Calculated properties

(101) face of alpha-cristobalite SiO₂ carrying 4.9 hydroxyls per square nanometre as single silanols, surface O atom (bonded to H and Si, and to Hf of the adsorbate; level with the adsorbate-free surface's top heavy atom) beside the adsorbed product of the step O-HfI3* + NH3 → O-HfI2(NH2)* + HI (earlier: HfI4 binds at O-H and loses I as HI), coverage 0.61 per nm² by PBEsol ΔSCF on r2SCAN+rVV10 geometries (remark: its lab check passed, but had no case like this; the product may have lower forms) -> core-level O 1s binding energy (from the vacuum level of the adsorbate-free surface, calibrated to one measured line) 539.30 eV, core-level O 1s binding-energy shift (relative to the substrate's own line) 1.36 eV